DFT results

Calculations on an O atom (bonded to C, and to 2 Hf of the surface) of intact adsorbed acetone on amorphous HfO2 with 6.7 OH per nm² (coverage 0.84 per nm²) with PBEsol ΔSCF on r2SCAN+rVV10 geometries (remark: its lab check passed, but had no case like this; one small patch, and a learned potential made the glass; a bond of the surface opens) yield a core-level O 1s binding energy (from the vacuum level of the adsorbate-free surface, calibrated to one measured line) of 535.89 eV and a core-level O 1s binding-energy shift (relative to the substrate's own line) of 1.38 eV.
With PBEsol ΔSCF on r2SCAN+rVV10 geometries, we obtain for a surface O atom (bonded to H and 2 Al, and to Ru of the adsorbate; donating 2 H bonds to O; level with the adsorbate-free surface's top heavy atom; one of 2 alike) beside the adsorbed product of the step O-H* + RuCp2 → O-Ru(C5H5)* + CpH on hydroxylated α-Al2O3(0001), with 15.3 bridging OH per nm² (coverage 0.73 per nm²) (remark: its lab check passed, but had no case like this; the product may have lower forms) a core-level O 1s binding energy (from the vacuum level of the adsorbate-free surface, calibrated to one measured line) of 535.66 eV and a core-level O 1s binding-energy shift (relative to the substrate's own line) of 1.32 eV.
Calculations on a surface O atom (bonded to 2 H and Zr; donating an H bond to O; level with the surface's top heavy atom; one of 3 alike) of hydroxylated monoclinic (1̄11) ZrO₂ with surface densities of 2.3 × 10¹⁴ cm⁻² terminal OH, 2.3 × 10¹⁴ cm⁻² bridging OH and 2.3 × 10¹⁴ cm⁻² H₂O with HSE06 ΔSCF on r2SCAN+rVV10 geometries (remark: its lab check passed, but had no case like this) yield a core-level O 1s binding energy (from the vacuum level, calibrated to one measured line) of 537.94 eV and a core-level O 1s binding-energy shift (relative to the substrate's own line) of 3.44 eV.
Calculations on a surface O atom (bonded to H and Si, and to La of the adsorbate; 0.1 Å above the adsorbate-free surface's top heavy atom) beside the adsorbed product of the step La-O-H* + HfCl4 → La-O-HfCl3* + HCl (earlier: LaCp3 binds at O-H and loses Cp as CpH, then H2O replaces the grafted group's Cp with OH, releasing CpH (twice)) on α-cristobalite SiO₂(101) with 4.9 Q³ silanols/nm² (adsorbed at an areal density of 0.61/nm²) with r2SCAN ΔSCF on r2SCAN+rVV10 geometries (remark: its lab check passed, but had no case like this; the product may have lower forms) yield a core-level O 1s binding energy (from the vacuum level of the adsorbate-free surface, calibrated to one measured line) of 539.13 eV, a core-level O 1s binding-energy shift (relative to the substrate's own line) of 1.16 eV, an initial-state part of the O 1s shift (relative to the substrate's own line) of 0.76 eV and a final-state (screening) part of the O 1s shift (relative to the substrate's own line) of 0.40 eV.
Calculations on an O atom (in C5H2F6O2; bonded to C, and to Si of the surface; accepting an H bond from O) of reacted hexafluoroacetylacetone (enol) (inserted into a surface Si-Si bond) on Si(100)-2×1 surface saturated with H–Si–Si–OH dimers, all oriented the same way within a row (adsorbed at an areal density of 0.85/nm²) with PBEsol ΔSCF on r2SCAN+rVV10 geometries (remark: its lab check passed, but had no case like this; other products may be lower) yield a core-level O 1s binding energy (from the vacuum level of the adsorbate-free surface, calibrated to one measured line) of 536.82 eV.
With PBEsol ΔSCF on r2SCAN+rVV10 geometries, we obtain for an O atom (in C5O5W; bonded to C; one of 4 alike) of reacted W(CO)6 (split into C5O5W (on Al and Ni) and CO (on Ni)) on clean NiAl(110) (adsorbed at an areal density of 1.08/nm²) (remark: its lab check passed, but had no case like this; other products may be lower) a core-level O 1s binding energy (from the Fermi level, calibrated to one measured line) of 532.44 eV.
Calculations on a surface O atom (bonded to 3 Ti; 3.4 Å below the surface's top heavy atom; one of 6 alike) of fluorinated anatase TiO2(001), with 4.7 terminal F per nm² with HSE06 ΔSCF on r2SCAN+rVV10 geometries (remark: its lab check passed, but had no case like this; the real surface's full reconstruction is left out) yield a core-level O 1s binding energy (from the vacuum level, calibrated to one measured line) of 536.69 eV.
With r2SCAN ΔSCF on r2SCAN+rVV10 geometries, we obtain for an O atom (in C6H5CoO; bonded to C) of the adsorbed product of the step CoCp(CO)2 → Co(C5H5)(CO)* + CO* on adsorbate-free Ir (111) facet (adsorbed at an areal density of 0.98/nm²) (remark: its lab check passed, but had no case like this; the product may have lower forms) a core-level O 1s binding energy (from the Fermi level, calibrated to one measured line) of 530.95 eV.